DFT results

Compound	Symmetry	Case	Method	Theoretical band gap [eV]	experiment
V2AlYO8	#82	-	r2SCAN	2.4	-
Al4Se3SCl4	P3m1	-	HSE06+D3	4.7	-
LiAgRh4	#47	+2.4% shear deformation between [010] and [001]	r2SCAN	0.0	-
PbBrCl	P21/m	-	r²SCAN+rVV10	3.4	-
RbCs5Cl2Br4	#12	-	HSE06	5.5	-
LaV2CoIr	Cmcm	on the lattice of LaTi2CoIr	HSE06	0.0	-
BiScBa2O6	#225	-	HSE06	3.5	-
AlBN2	Pm	-	HSE06	2.6	-
MoGeSi	#123	-	LAK	0.0	-
AuRb2I	#166	-	BLYP	3.0	-
Ga2In5P7	#160	-	PBE0	2.1	-
zirconium(IV) sulfide (ZrS2)	#166	-	evGW0@r²SCAN	1.8	ZrS2 (phase not stated): band gap = 1.68 eV (single crystal, 298 K, indirect, E perpendicular to c, optical transmission)